C9H5N (P-1, No. 2), under biaxial strain of +1.5% in the (001) plane, other dimensions fixed
functional: PET-OMAD-S+D3(BJ) (machine-learned potential)
strain energy E_s: 0.226 meV per atom
average in-plane normal stress (+ tensile, − compressive): 0.200 GPa

Ti3MoAl2 (P-3m1), -0.75% uniaxial strain along [0001]
functional: DFT (PBEsol)
strain energy E_s: 0.696 meV per atom
axial stress under uniaxial loading (tensile positive): -1.849 GPa